DFT results

r2SCAN+rVV10 gives a full inhibitor layer of (3-aminopropyl)triethoxysilane (bound by APTES + H* → SiC7H18NO2* + C2H6O) on a-SiO2 with an OH site density of 4.1 sites/nm² (inhibitor coverage 1.4 nm⁻² (molecules), 1.45 nm² cell) (remark: this method missed its lab check on layers' densities and losses; one patch of a glass that a learned potential made; the slab has a lower form) a mean reaction energy per molecule of -1.34 eV and a reaction energy of putting back the most weakly held molecule of -1.35 eV.